Q: What does DD-PBE0 on HSE06 geometries give for the C_O-N_O complex in α-Al2O3 (charge 0, spin 1/2, about C1 symmetry, nucleus: Al with 5 O at 1.85 to 2.06 Å, 2.38 Å from the atom with the most spin)?
A: The quadrupole coupling eQVzz/h of ²⁷Al is -6.30 MHz and the net spin on the atom (in its Voronoi cell) is 0.056 electrons.

Task: estimate the PBEsol on r²SCAN geometries result for W_i in amorphous TiN (relaxed from the largest voids, mean over sites) (remark: not checked against measurements; a learned potential made the glass; the glass settled further at some sites).
Answer: solution energy (against bulk W) 1.03 eV

Task: estimate the r²SCAN with HSE06 band edges result for Li on Sn's site in rutile SnO2 [P42/mnm] (remark: the host's gap may be too narrow; the carriers probably lie mostly on the host's atoms).
Answer: transition level above valence band (-1/-2) 1.53 eV and transition level below conduction band (-1/-2) 1.32 eV

Task: estimate the rev-vdW-DF2 result for SiHF adsorbed on Si-terminated tetragonal MoSi2(112).
Answer: net Bader charge on the adsorbate 0.05 e, work function change on adsorption (one adsorbate per 1.24 nm²) 0.22 eV and highest harmonic wavenumber of the adsorbate 2119 cm-1

Task: estimate the r²SCAN result for an O atom (bonded to 1 In, 1 Ga and 1 Zn; 3.45 Å from the defect) at interstitial H (charge +1; as a hydroxyl; nearest metals Zn at 2.3 Å, Zn at 2.5 Å, Ga at 2.5 Å, In at 2.9 Å and Ga at 3.0 Å) in amorphous 1:1:2 indium-gallium-zinc oxide (remark: such values missed their lab check; a learned potential made the glass).
Answer: quadrupole coupling C_Q of ¹⁷O 4.85 MHz and field-gradient asymmetry η 0.63

Q: What does rev-vdW-DF2 with HSE06 band edges give for Si_As in c-BAs (with the pure elements as reservoirs) (remark: not checked against measurements)?
A: The formation energy with Fermi level in mid gap is 0.08 eV and the most stable charge with Fermi level in mid gap is -1 e.

Task: estimate the LC-ωPBE-D3(BJ)/SMD//B3LYP-D4 with no outer waters and a literature proton hydration energy result for the acid dissociation equilibrium [Ga(C2H7NO)(H2O)4]³⁺ ⇌ [Ga(C2H7NO)(OH)(H2O)3]²⁺ + H⁺ in water (ligand, in any protonation state: ethanolamine) (remark: the same calculation in ωB97M-V/SMD missed its lab check; the method's mean absolute error on like measurements is 4.1 log units).
Answer: pKa at 25 °C -1.3

Task: estimate the scalar-relativistic ωB97M-V result for the Ni + Cd system (two neutral atoms in free space) (lowest electronic state found, relative to the separate atoms) (remark: not checked against measurements).
Answer: interaction energy (0.3 Å apart) 8462.9 eV, interaction energy (0.35 Å apart) 5692.5 eV, interaction energy (0.4 Å apart) 3957.4 eV, interaction energy (0.45 Å apart) 2852.8 eV, interaction energy (0.5 Å apart) 2068.0 eV and interaction energy (0.6 Å apart) 1083.1 eV